DFT results

crystal  system  functional  remark  result
NiCl2 adsorbed on Si-terminated NiSi2(111) precovered with 15.6 Ni per nm²  1.15 nm² cell  RPBE//rev-vdW-DF2  the same calculation in rev-vdW-DF2 missed its lab check on clean surfaces  adsorption energy E_ads (negative = bound) -2.53 eV
WF₆ on clean α-Al₂O₃(11̄02)  coverage 0.82 per nm², intact  rev-vdW-DF2//r²SCAN+rVV10  not checked against measurements; partly dissociated, with a bond stretched by over 18%; a bond of the surface opens  adsorption energy (negative if bound) -2.82 eV